{"formula": "lonsdaleite (C)", "sg": "#194", "case": "(0001)-oriented surface, H-terminated 10.4 Å slab", "xc": "PBE+D3", "remark": "doubtful", "calculated band gap [eV]": 4.10, "experimental value": "bulk C (diamond, Fd-3m): band gap 5.4 eV (0 K)"}
{"formula": "BN", "sg": "P-6m2", "case": "sheet, 4 layers", "xc": "rev-vdW-DF2", "cleavage energy [J/m²]": 0.39}